PBEsol predicts that MgZn3Te4 (P-43m) (+3% biaxial strain in the (110) plane, other dimensions held) (remark: doubtful) has a mean electronic dielectric constant ε_∞ of 8.291 and an isotropically averaged refractive index n(λ → ∞) of 2.879.

PBEsol gives Pt2IBr3 (#1) (remark: doubtful) a mean electronic dielectric constant ε_∞ of 8.707 and an isotropically averaged refractive index n(λ → ∞) of 2.951.

r²SCAN predicts that Cs2La2ZnCdTe6 (Amm2) has a mean electronic dielectric constant ε_∞ of 5.625 and an isotropically averaged refractive index n(λ → ∞) of 2.372.

AK13 gives CsAsTe2 (#160) a mean electronic dielectric constant ε_∞ of 11.87 and an isotropically averaged refractive index n(λ → ∞) of 3.445.

r2SCAN+D4 predicts that Rb2LuInI6 (#225) has a mean electronic dielectric constant ε_∞ of 3.863, an isotropically averaged refractive index n(λ → ∞) of 1.966 and a birefringence (n_e − n_o) of 0.000.

LDA predicts that KLiB2O4 (#82) has a mean electronic dielectric constant ε_∞ of 3.038, an isotropically averaged refractive index n(λ → ∞) of 1.743 and a birefringence (n_e − n_o) of -0.010.

PBEsol predicts that LuInW2O8 (P-3m1) has a mean electronic dielectric constant ε_∞ of 3.491, an isotropically averaged refractive index n(λ → ∞) of 1.868 and a birefringence (n_e − n_o) of -0.086.

PBEsol predicts that K2NaTiOF5 (#107) has a mean electronic dielectric constant ε_∞ of 2.331, an isotropically averaged refractive index n(λ → ∞) of 1.527 and a birefringence (n_e − n_o) of 0.053.

LDA predicts that Li3NbO4 (#139) (remark: doubtful) has a mean electronic dielectric constant ε_∞ of 4.912 and an isotropically averaged refractive index n(λ → ∞) of 2.216.

r²SCAN gives BaPbHf2O6 (#44) a mean electronic dielectric constant ε_∞ of 4.868 and an isotropically averaged refractive index n(λ → ∞) of 2.206.

PBEsol gives CaHOF (#160) a mean electronic dielectric constant ε_∞ of 2.321, an isotropically averaged refractive index n(λ → ∞) of 1.523 and a birefringence (n_e − n_o) of -0.056.

HLE16 predicts that AuSbO4 (#82) has a mean electronic dielectric constant ε_∞ of 4.759 and an isotropically averaged refractive index n(λ → ∞) of 2.181.